{"formula": "diamond cubic Si", "sg": "Fd-3m", "case": "Tl on Si's site, charge 0, spin 1/2, about C3v symmetry, nucleus: Si with 4 Si at 2.35 to 2.36 Å, 5.82 Å from the atom with the most spin, mean of 3 alike", "xc": "DD-PBE0 on HSE06 geometries", "remark": "probably depends on the cell's size", "atomic spin population (Voronoi partitioning) [electrons]": 0.011}
{"formula": "the gas-phase reaction Si(OH)(OMe)3 → Si(OH)(OMe)2 + OMe", "xc": "PBE0-D3(BJ)", "remark": "not checked against measurements", "reaction enthalpy for bond cleavage at 298 K [kJ mol⁻¹]": 486.0, "entropy of reaction at 298 K and 1 bar [J/(mol K)]": 182}
{"formula": "an isolated pair of neutral Sr and Pb atoms", "case": "lowest electronic state found, head-on collision, by centre-of-mass energy", "xc": "scalar-relativistic Hartree-Fock", "remark": "not checked against measurements; lacks spin-orbit coupling, which matters here", "apsis of the collision at 1 eV [Å]": 2.527, "apsis of the collision at 3 eV [Å]": 2.330, "apsis of the collision at 10 eV [Å]": 1.974, "apsis of the collision at 30 eV [Å]": 1.625, "apsis of the collision at 100 eV [Å]": 1.272}
{"formula": "free pair of neutral iron and cobalt atoms", "case": "lowest electronic state found, interaction energy divided by the bare nuclear Coulomb repulsion", "xc": "scalar-relativistic r²SCAN", "remark": "not checked against measurements", "screening function at an interatomic distance of 0.6 Å": 0.0341, "screening function at an interatomic distance of 0.7 Å": 0.0216}
{"formula": "initially bare InP(110), after adsorbing 12.2 Cl per nm²", "case": "removal of one surface atom as InCl(g), 1.47 nm² cell", "xc": "HSE06//r²SCAN+rVV10", "remark": "not checked against measurements; a rebuilt layer, which a real surface needn't reach; an upper bound", "removal energy at the easiest site found, with any ligands taken from the surface [eV]": 1.77}
{"formula": "gas-phase reaction Si(NMe2)3(OSiMe3) → Si(NMe2)3 + OSiMe3", "xc": "PBE0-D3(BJ)", "remark": "not checked against measurements", "reaction enthalpy for bond cleavage at 298 K [kJ mol⁻¹]": 560.5, "entropy of reaction at 298 K and 1 bar [J/(mol K)]": 213}
{"formula": "reaction Ru(tmm)(CO)* → Ru(tmm)* + CO* on Al-terminated RuAl(100)", "case": "tmm: trimethylenemethane", "xc": "harmonic transition-state theory on rev-vdW-DF2", "remark": "this method missed its lab check on barriers", "log10(kf/s⁻¹) at 200 °C": -3.1, "log10(kf/s⁻¹) at 300 °C": -0.4, "log10(kf/s⁻¹) at 400 °C": 1.6, "log10 of the reverse rate coefficient in s⁻¹ per surface site at 300 °C, for unit coverages of the reacting species": 10.6}
{"formula": "W at the Σ13 (431)[-111] STGB in bcc Mo", "case": "area per solute atom of 1.01 nm²", "xc": "GGA-PBEsol", "remark": "the same calculation in r2SCAN missed its lab check", "energy change on moving the solute from a substitutional site in bulk Mo to the most stable segregation site [eV]": 0.02}
{"formula": "CdS", "sg": "P63mc", "case": "γ-line for a rigid shift of 1/3[2-1-10] on the (0001) plane, on the shuffle plane", "xc": "LDA on r²SCAN geometries", "remark": "not checked against measurements", "unstable stacking-fault energy, also relaxed sideways [mJ/m²]": 481}
{"formula": "free-standing Hf0.5Zr0.5O2 slab (parent phase: non-polar orthorhombic Pbcn, orientation: (101), cation layers: 8)", "case": "pristine surface, alternating planes of hafnium and zirconium, indexed using lattice parameters 4.9, 5.7 and 5.2 Å", "xc": "HSE06 on r²SCAN+rVV10 geometries", "remark": "not checked against measurements", "total energy of the corresponding bulk phase relative to the bulk m-phase (P21/c) [meV per cation]": 84.1}
{"formula": "bare monoclinic ZrO2(-111)", "case": "surface O atom (bonded to 2 Zr, and to Si of the adsorbate; 0.1 Å above the adsorbate-free surface's top heavy atom) beside reacted SiH4 (split into SiH3 (on O) and H (on Zr)), coverage 0.75 per nm²", "xc": "r²SCAN ΔSCF on r²SCAN+rVV10 geometries", "remark": "its lab check passed, but had no case like this; other products may be lower", "O 1s XPS peak position on a binding-energy scale zeroed at the adsorbate-free surface's vacuum level and calibrated with one measured line [eV]": 535.67, "O 1s core-level shift with respect to the substrate line [eV]": 0.52, "O 1s CLS in the initial-state approximation, relative to the substrate peak [eV]": -0.21, "final-state (screening) contribution to the O 1s binding energy shift from the substrate line [eV]": 0.73}
{"formula": "amorphous SiO2 surface bearing 4.1 OH groups per nm²", "case": "reaction [C4H10O3P]* + Ru(PhEt)(Et-chd) → [C4H10O3P]Ru(PhEt)* + Et-chd (Ru(PhEt)(Et-chd) = (1-ethyl-1,4-cyclohexadiene)(ethylbenzene)ruthenium) at a full inhibitor layer of butylphosphonic acid (bound by BuPO3H2 + OH* → PC4H10O3* + H2O; 3.4 per nm²), less one molecule per cell,, supercell area of 1.45 nm²", "xc": "HSE06-D3(BJ)//r²SCAN+rVV10", "remark": "not checked against measurements; a spectator ligand has slipped on or left its metal; one patch of a glass that a learned potential made; the separated products may be too high; the slab has a lower form", "energy of the separated products relative to the separated reactants [eV]": 2.07}
{"formula": "a-InGaZnO (In:Ga:Zn = 5:1:6)", "case": "In atom (bonded to 6 O; 2.53 Å from the defect) at interstitial H (charge -1; as a hydroxyl; nearest metals In at 2.2 Å, Zn at 2.4 Å, Zn at 2.5 Å, In at 2.5 Å and In at 2.9 Å)", "xc": "HSE06 on r²SCAN geometries", "remark": "such values missed their lab check, which had only other elements; a learned potential made the glass; metals trap two of the electrons, and in HSE06 such forms are almost never as stable as charge +1; includes a lasting rearrangement of the glass", "¹¹⁵In NMR quadrupolar coupling parameter C_Q [MHz]": -183}
{"formula": "rearrangement of Ti(NH3)I4* into Ti(NH2)(HI)I3* on the N/Ti termination of TiN(100)", "xc": "rev-vdW-DF2", "remark": "this method puts whole depositions too far uphill; a pose with a barely broken bond is lower", "surface reaction energy ΔE, each adsorbate in its own cell [eV]": 2.17}
{"formula": "elementary step CHNH2* + * → CNH2* + H* on tetragonal MoSi2(112) with Si termination", "xc": "harmonic transition-state theory on optB88-vdW//rev-vdW-DF2", "remark": "the same calculation in rev-vdW-DF2 missed its lab check on barriers; the surface itself rearranges", "log10(kf/s⁻¹) at 200 °C": 4.3, "log10(kf/s⁻¹) at 300 °C": 5.9, "log10(kf/s⁻¹) at 400 °C": 7.1}
{"formula": "Ta3B2", "sg": "P4/mbm", "case": "monocrystalline with (001) top facet, current flow in the plane of that facet and normal to [100], zero surface specularity", "xc": "r²SCAN + a Boltzmann size-effect model", "remark": "not checked against measurements; its bulk resistivity comes from a calculation that missed its lab check", "thin-film resistivity at 295 K and 5 nm thickness [μΩ-cm]": 38.7, "thin-film resistivity at 295 K and 10 nm thickness [μΩ-cm]": 25.3, "thin-film resistivity at 295 K and 20 nm thickness [μΩ-cm]": 18.0}
{"formula": "SiBrCl* decomposition to SiCl* + Br* on the Si termination of C49-TiSi2(021) in the a < c < b cell setting", "xc": "RPBE//rev-vdW-DF2", "remark": "the surface itself rearranges; no saddle, as the path falls straight to the products", "proposed-path barrier height above the adsorbed initial state [eV]": 0.34}
{"formula": "a-InGaZnO (In:Ga:Zn = 2:1:3)", "case": "O atom (bonded to 1 In and 3 Zn; 3.72 Å from the defect) at an O vacancy holding two H (charge +2; as one H on metal and a hydroxyl; the missing O was bonded to 1 In and 2 Zn; nearest metals Zn at 1.9 Å, In at 2.2 Å, Zn at 2.4 Å, In at 3.1 Å and Zn at 3.6 Å)", "xc": "r²SCAN", "remark": "such values missed their lab check; a learned potential made the glass", "¹⁷O NMR quadrupolar coupling parameter C_Q [MHz]": 4.35, "EFG asymmetry parameter η": 0.48}
{"formula": "inward diffusion of N at the Ir(111) surface", "case": "the most weakly bound atom of an adsorbed layer of 5.2 N atoms/nm² (3 per cell), with the others left on the surface, from its most stable site on the surface to that up to 2.15 Å deep", "xc": "r²SCAN+rVV10 + harmonic transition-state theory on rescaled rev-vdW-DF2 geometries and vibrations", "remark": "not checked against measurements; metastable, as a structure with two adatoms bonded lies lower", "log₁₀[k(200 °C)/s⁻¹]": -12.8, "log₁₀[k(300 °C)/s⁻¹]": -8.3, "log₁₀[k(400 °C)/s⁻¹]": -5.2}
{"formula": "otherwise H-terminated Si(001)-(2×1)", "case": "reaction H* + Cl* → HCl(g) (recombinative desorption) at the two atoms of one dimer (Si-H and Ge-Cl), surface supercell of 2.36 nm²", "xc": "r²SCAN+rVV10", "remark": "not checked against measurements", "reaction energy ΔEr to the isolated products [eV]": 2.51, "ΔE_rxn (adsorbed products, before desorption) [eV]": 2.39, "E_des of the gaseous product [eV]": 0.13}
{"formula": "ZnInGaO4", "sg": "R3m", "case": "iron interstitial (Fe_i)", "xc": "r²SCAN", "remark": "the guest may have taken a host atom's site", "r_min(Fe–O), charge state q = +3 [Å]": 1.85}
{"formula": "gas-phase reaction [Zn(NCO)2]2 → 2 Zn(NCO)2", "xc": "a collision-limit estimate on r²SCAN-D4//PBE0-D3(BJ)", "remark": "not checked against measurements", "log10(k∞,max/s⁻¹) at 200 °C": 5.7, "log10(k∞,max/s⁻¹) at 300 °C": 8.0, "log10(k∞,max/s⁻¹) at 400 °C": 9.6}
{"formula": "gas-phase ion-pair formation e⁻ + Zr(OMe)4(OH2) → Zr(OMe)3(OH2)⁺ + OCH3⁻ + e⁻", "xc": "PBE0-D3(BJ)//ωB97X-D3(BJ)", "remark": "not checked against measurements", "thermochemical threshold at 0 K [eV]": 7.81}
{"formula": "SiH3(OH) on an otherwise clean Cu(111) surface", "case": "coverage 1.14 per nm², reacted: split into SiOH3 (on Cu) and H (on Cu), 1 Si-H bond opened", "xc": "rev-vdW-DF2", "remark": "the same calculation in r2SCAN+rVV10 missed its lab check; other products may be lower", "ΔE_ads, reactive, from the gas phase (exothermic < 0) [eV]": -0.80}